crystal & symmetry & method & CBM effective mass [mₑ] \\
\hline
Be₂F₈RbY & #12 & DFT-r2SCAN & 0.71 \\